The band of the twist of SiH2 bonded to N and O (one mode per cell) at the reacting site before the step O-H* + O-SiH2(NEt2)* → (O)2SiH2* + HNEt2 (earlier: SiH2(NEt2)2 binds at O-H and loses NEt2 as HNEt2) on amorphous InGaZnO4 with a surface OH density of 6.9 nm⁻² (cell area 1.2 nm²) was studied in rev-vdW-DF2 (remark: not checked against measurements; one small patch, and a learned potential made the glass), where its IR band intensity per simulation cell (electric field along the surface normal) equals 0.9 km/mol.
The band of the antisymmetric N-C stretch of CH3 bonded to N (mixed with the rock of CH3 bonded to N; the higher in wavenumber of 2 such; one mode per cell) at the reacting site after the step O-SiMe3* + ZrCp(NMe2)3 → O-Zr(C5H5)(NMe2)2* + SiMe3(NMe2) (earlier: SiMe3(NMe2) binds at O-H and loses NMe2 as HNMe2) on α-cristobalite SiO2(101) with 4.9 single silanols per nm² (1.6 nm² cell) was studied in r²SCAN+rVV10 (remark: not checked against measurements; the product may have lower forms), where its IR band intensity per simulation cell (electric field along the surface normal) equals 16 km/mol.
The band of the antisymmetric C-H stretch of CH2 bonded to C and N (3 modes per cell) at the reacting site after the step Si-H* + Hf(NEt2)4 → Si-Hf(NEt2)3* + HNEt2 on H–Si(100)(2×1) with one Si–H bond per dimer atom (cell area 1.2 nm²) was studied in PBEsol (remark: not checked against measurements; the product may have lower forms; rough, from few k-points), where its sum of the two in-plane components of the infrared intensity per cell equals 100 km/mol.
Within rev-vdW-DF2, the band of the C-H stretch of CH3 bonded to N (the lower in wavenumber of 2 such; 2 modes per cell) at the reacting site after the step SiMe3(NMe2) → SiMe3* + NMe2* on clean W(110) surface (cell area 1.1 nm²) (remark: not checked against measurements; the product may have lower forms) is found to have an IR band intensity per simulation cell (electric field along the surface normal) of 4.7 km/mol.
Within rev-vdW-DF2, the band of the rock of NH2 bonded to Si (3 modes per cell) at the reacting site after the step N-H* + SiMe3(NMe2) → N-SiMe2(NMe2)* + CH4 on β-Si3N4(0001) with 6.0 NH2 and 6.0 NH per nm² (1.5 nm² cell) (remark: not checked against measurements; the product may have lower forms) is found to have an IR band intensity per simulation cell (electric field along the surface normal) of 16 km/mol.
The band of the C-C stretch of CH bonded to two C and Co (the lower in wavenumber of 2 such; one mode per cell) at the reacting site after the step CoCp(CO)2 → Co(C5H5)(CO)* + CO* on clean Ru(0001) surface (cell area 1.0 nm²) was studied in PBEsol (remark: not checked against measurements; the product may have lower forms), where its IR band intensity per simulation cell (electric field along the surface normal) equals 0.5 km/mol.
Within r²SCAN+rVV10, the band of the antisymmetric deformation of CH3 bonded to Al (4 modes per cell) at the reacting site after the step O-SiMe3* + AlMe3 → O-AlMe2* + SiMe4 (earlier: SiMe3(NMe2) binds at O-H and loses NMe2 as HNMe2) on hydroxylated α-Al2O3(0001) surface with 15.3 bridging OH groups per nm² (cell area 1.4 nm²) (remark: not checked against measurements; the product may have lower forms) is found to have an IR band intensity per simulation cell (electric field along the surface normal) of 4.4 km/mol.
The band of the antisymmetric C-H stretch of CH3 bonded to N (the 3rd highest in wavenumber of 3 such; 2 modes per cell) at the reacting site after the step Ti(NMe2)4 → Ti(NMe2)3* + NMe2* on bare Ir(111) (1.0 nm² cell) was studied in rev-vdW-DF2 (remark: not checked against measurements; the product may have lower forms), where its IR band intensity per simulation cell (electric field along the surface normal) equals 0.3 km/mol.
Within r²SCAN+rVV10, the band of the bend of SiH bonded to two Ge and Si (4 modes per cell) at the reacting site before the step Si-H* + Hf(NMe2)4 → Si-Hf(NMe2)3* + HNMe2 on dimerized 2×1 (100) surface of Si0.5Ge0.5 with one hydrogen atom chemisorbed on each dimer atom (cell area 1.2 nm²) (remark: not checked against measurements; one random arrangement of the alloy) is found to have an IR band intensity per simulation cell (electric field along the surface normal) of 0.6 km/mol.
The band of the C-C stretch of CH bonded to two C and Cu (mixed with the bend of CH bonded to two C and Cu; C-C stretch of CH bonded to two C; the higher in wavenumber of 2 such; one mode per cell) at the reacting site after the step RuCp2 → Ru(C5H5)* + C5H5* on bare Cu(111) (0.9 nm² cell) was studied in r²SCAN+rVV10 (remark: not checked against measurements; the product may have lower forms), where its IR band intensity per simulation cell (electric field along the surface normal) equals 0.0 km/mol.
The band of the Mo-O stretch of O bonded to Mo (one mode per cell) at the reacting site after the step MoO2Cl2 → MoO2Cl* + Cl* on pristine GaN(10-10) (cell area 1.0 nm²) was studied in PBEsol (remark: not checked against measurements; the product may have lower forms), where its IR band intensity per simulation cell (electric field along the surface normal) equals 40 km/mol.
The band of the skeletal bend at N bonded to two C and two Zr (mixed with the rock of CH3 bonded to N; the higher in wavenumber of 2 such; one mode per cell) at the reacting site after the step SiMe3(NMe2) → SiMe3* + NMe2* on bare (-111) surface of monoclinic ZrO2 (cell area 1.3 nm²) was studied in PBEsol (remark: not checked against measurements; the product may have lower forms; rough, from few k-points), where its sum of the two in-plane components of the infrared intensity per cell equals 0.2 km/mol.
The band of the antisymmetric Hf-N stretch of N bonded to two C and Hf (mixed with the torsion of CH3 bonded to N; skeletal bend at N bonded to two C and Hf; 2 modes per cell) at the reacting site after the step C-H* + Hf(NMe2)4 → C-Hf(NMe2)3* + HNMe2 on H-terminated diamond(111) (one H per surface C atom) (cell area 0.9 nm²) was studied in rev-vdW-DF2 (remark: not checked against measurements; the product may have lower forms; less sure, as it couples to atoms that were held), where its IR band intensity per simulation cell (electric field along the surface normal) equals 0.0 km/mol.
Within PBEsol, the band of the rock of CH3 bonded to N (mixed with the antisymmetric N-C stretch of CH3 bonded to N; the lower in wavenumber of 2 such; 3 modes per cell) at the reacting site after the step SiMe3(NMe2) → SiMe3* + NMe2* on bare (-111) surface of monoclinic HfO2 (cell area 1.3 nm²) (remark: not checked against measurements; the product may have lower forms; rough, from few k-points) is found to have a sum of the two in-plane components of the infrared intensity per cell of 79 km/mol.
The band of the Hf-Cl stretch of Cl bonded to Ge and Hf (one mode per cell) at the reacting site after the step HfCl4 → HfCl3* + Cl* on bare Ge(100), with buckled dimers (p(2×2)) (1.3 nm² cell) was studied in r²SCAN+rVV10 (remark: not checked against measurements; the product may have lower forms), where its IR band intensity per simulation cell (electric field along the surface normal) equals 0.6 km/mol.
The band of the Hf-Cl stretch of Cl bonded to Hf (mixed with the In-O stretch of O bonded to Hf and two In; the higher in wavenumber of 2 such; one mode per cell) at the reacting site after the step HfCl4 → HfCl3* + Cl* on adsorbate-free bixbyite-structure In2O3(111) (cell area 1.8 nm²) was studied in PBEsol (remark: not checked against measurements; the product may have lower forms), where its IR band intensity per simulation cell (electric field along the surface normal) equals 0.1 km/mol.
Within rev-vdW-DF2, the band of the Mo-C stretch of CH3 bonded to Mo and Si (mixed with the skeletal bend at Si bonded to three C and three Mo; one mode per cell) at the reacting site before the step F* + SiMe3* → SiMe3F (earlier: SiMe3F dissociates at its bond to F) on clean Mo(110) surface (cell area 1.1 nm²) (remark: not checked against measurements) is found to have an IR band intensity per simulation cell (electric field along the surface normal) of 5.5 km/mol.
Within r²SCAN+rVV10, the band of the rock of CH3 bonded to Si (mixed with the antisymmetric Si-C stretch of CH3 bonded to Si; the 2nd highest in wavenumber of 3 such; 2 modes per cell) at the reacting site after the step O-H* + SiMe3(NMe2) → O-SiMe3* + HNMe2 on OH/H-terminated GaAs(110) (one OH on each surface Ga, one H on each surface As) (cell area 1.4 nm²) (remark: not checked against measurements; the product may have lower forms) is found to have an IR band intensity per simulation cell (electric field along the surface normal) of 0.0 km/mol.
Within r²SCAN+rVV10, the band of the bend of OH bonded to three Zn (mixed with the bend of OH bonded to Mo and Zn; Mo-O stretch of OH bonded to Mo and Zn; the lower in wavenumber of 2 such; one mode per cell) at the reacting site after the step O-H* + MoO2Cl2 → O-MoO2Cl* + HCl on hydroxylated wurtzite ZnO(0001), with 5.6 bridging OH per nm² (1.1 nm² cell) (remark: not checked against measurements; the slab has an unscreened polarization field; the product may have lower forms) is found to have an IR band intensity per simulation cell (electric field along the surface normal) of 2.6 km/mol.
The band of the torsion of CH3 bonded to N (mixed with the In-N stretch of N bonded to two C and In; skeletal bend at N bonded to two C and In; one mode per cell) at the reacting site after the step SiMe3(NMe2) → SiMe3* + NMe2* on bare InAs(110) (1.6 nm² cell) was studied in r²SCAN+rVV10 (remark: not checked against measurements; the product may have lower forms), where its IR band intensity per simulation cell (electric field along the surface normal) equals 2.7 km/mol.
The band of the rock of NH2 bonded to Al and Hf (one mode per cell) at the reacting site after the step N-H* + HfCl4 → N-HfCl3* + HCl on AlN(10-10), with one NH2 on each top Al and one H on each top N (0.9 nm² cell) was studied in r²SCAN+rVV10 (remark: not checked against measurements; noisy force constants; the product may have lower forms; less sure, as it couples to atoms that were held), where its IR band intensity per simulation cell (electric field along the surface normal) equals 0.2 km/mol.
Within r²SCAN+rVV10, the band of the bend of OH bonded to two La and Mo (mixed with the Mo-O stretch of O bonded to La and Mo; the higher in wavenumber of 2 such; one mode per cell) at the reacting site after the step O-H* + MoO2Cl2 → O-MoO2Cl* + HCl on hydroxyl-covered (0001) facet of hexagonal-phase La2O3 (10.0 OH/nm²) (cell area 1.2 nm²) (remark: not checked against measurements; one of several forms of this termination; the product may have lower forms) is found to have an IR band intensity per simulation cell (electric field along the surface normal) of 12 km/mol.